| crystal | symmetry | system | functional | result |
|---|---|---|---|---|
| K3Au3Sb2 | R-3m, no. 166 | temperature: 600, bands: hse06, doping: 20 | Boltzmann transport with scattering in proportion to the density of states (r2SCAN's bands fitted to HSE06's, with spin-orbit coupling) | S (n-type, 10²⁰ cm⁻³, 600 K, τ ∝ 1/DOS) -66 uV/K; Seebeck coefficient at 600 K and a hole concentration of 10²⁰ cm⁻³ (scattering rate proportional to the DOS) 78 uV/K |
| NaIn2Sn | P4/mmm, no. 123 | - | r2SCAN meta-GGA | heat of formation -0.13 eV atom⁻¹ |
| monoclinic Li2ZrF6 | P2_1/c, no. 14 | - | r2SCAN meta-GGA | mass density 3.82 g/cm^3; energy relative to the most stable decomposition products -13 meV atom⁻¹; cohesive energy Ec 5.26 eV atom⁻¹ |
| Rb2SnP2 | Ibam, no. 72 | temperature: 300 | r2SCAN meta-GGA | r2SCAN-BTE phonon thermal conductivity at room temperature, maximised over all directions 1.58 W/m·K; lattice thermal conductivity along the least conductive direction at room temperature (BTE, r2SCAN) 0.52 W/m·K; ratio of maximum to minimum directional lattice thermal conductivity at room temperature from the Boltzmann transport equation with the r2SCAN functional 3.02; isotropic average of the lattice thermal conductivity tensor at room temperature without isotopic disorder (phonon Boltzmann equation, r2SCAN meta-GGA) 0.94 W/m·K; mean phonon Γ/ω at room temperature (r2SCAN BTE) 4.2 %; Wigner coherence term as a fraction of the total lattice thermal conductivity at room temperature (r2SCAN, Boltzmann transport) 12 % |
| CuAl11O17 | P63/mmc | - | r2SCAN meta-GGA | heat of formation -3.08 eV atom⁻¹ |
| Pd2Sb2S5 | P-3m1, no. 164 | - | r2SCAN meta-GGA | flat-surface solar absorptance 46 %; localised surface plasmon Q factor (−ε1/ε2) for 633 nm light 0.00; R(633 nm) 40 %; light transmittance τv of a layer of thickness 10 nm under daylight illumination 28 %; reflectance difference between polarizations at 633 nm 14 points; imaginary part of the interband dielectric function averaged over 800–2500 nm 33.2 |
| Pb3Te2Se | P-3m1, no. 164 | - | r2SCAN+rVV10 | εs 248.7 |
| Ga3AsS3 | Pmn2_1, no. 31 | - | r2SCAN meta-GGA | theoretical Eg 0.30 eV |
| Sc2BC2 | I4/mmm, no. 139 | - | r2SCAN+rVV10 | largest principal plasma frequency 5.38 eV; range of the plasma energy ħω_p over all directions (highest minus lowest) 2.42 eV |
| Cs2Nb3ReO12 | Cm, no. 8 | spin-restricted | r2SCAN meta-GGA | heat of formation -2.58 eV atom⁻¹ |
| La2O(CN2)2 | C2/c, no. 15 | - | r2SCAN meta-GGA | heat of formation -1.47 eV atom⁻¹ |
| BaMg2Ge2O7 | Cmcm | - | r2SCAN meta-GGA | cell volume per atom 15.2 Å^3/atom |